r2SCAN molecular dynamics gives the recoil ejection of SiHCl2 from the surface of Si(110), with one H on each top Si atom, then modified (added HCl: 1.6 per nm²) (kick along the outward normal to the group SiHCl2 as a whole, which has 1 Si-Si bond to the surface and whose Si lies 1.09 Å below the highest atom, 1.25 nm² cell at 0 K, one trajectory after a recoil of 4.212 eV) a m(SiHCl2) within the atomic spheres at t = 18.39 fs of 0.00 μ_B, a m(SiHCl2) within the atomic spheres at t = 40.39 fs of 0.00 μ_B, a m(SiHCl2) within the atomic spheres at t = 64.59 fs of 0.00 μ_B, a m(SiHCl2) within the atomic spheres at t = 97.59 fs of 0.00 μ_B and a m(SiHCl2) within the atomic spheres at t = 156.99 fs of 0.43 μ_B.